Calculated properties

## Sn3S2Se2Te2 in P3m1
r²SCAN results
remark: doubtful: it includes the strain energy of another functional's geometry
formation enthalpy: -0.29 eV per atom

## NbLaCa$_{2}$O$_{6}$ in I4/m
LDA results
remark: doubtful: it includes the strain energy of another functional's geometry
formation enthalpy: -3.24 eV per atom

## CdPdInBa in R3m
PBEsol results
formation enthalpy: -0.46 eV per atom

## SnFe$_{2}$Ni$_{9}$ in Immm
PBEsol results
formation enthalpy: -0.09 eV per atom

## Ca$_{2}$SrS$_{3}$ in P$\bar{3}$m1
r²SCAN results
formation enthalpy: -2.47 eV per atom

## PbCs$_{2}$F$_{6}$ in P$\bar{3}$m1
HSE06 results
formation enthalpy: -2.50 eV per atom

## Ti6WMoC4 in R3m
HSE06 results
formation enthalpy: -0.60 eV per atom

## TaNbPt4Al6 in I4/mmm
PET-OMat-S (machine-learned potential) results
formation enthalpy: -0.72 eV per atom

## TiZrBSe in P$\bar{6}$m2
MACE-MPA-0 (machine-learned potential) results
formation enthalpy: -0.99 eV per atom

## InYN$_{2}$ in Pmn2$_{1}$
LDA results
remark: doubtful: it includes the strain energy of another functional's geometry
formation enthalpy: -1.14 eV per atom

## HgLi$_{2}$SiSe$_{4}$ in I$\bar{4}$2m
r²SCAN results
formation enthalpy: -0.84 eV per atom

## AgHI$_{2}$ in I4/mcm
r²SCAN results
formation enthalpy: -0.11 eV per atom